Calculated properties

Calculations on a neutral vacant Cr site in Cr2Co in I4/mmm, no. 139 (27-atom host supercell) with DFT (LDA) yield a density of states within about 0.4 eV of the Fermi energy of 1.131 states/eV per atom.

With DFT-HSE06, we obtain for a neutral vacant Pt site in BaPt2As2 in I4/mmm, no. 139 (25-atom host supercell) a density of states within about 0.4 eV of the Fermi energy of 0.326 states/eV per atom.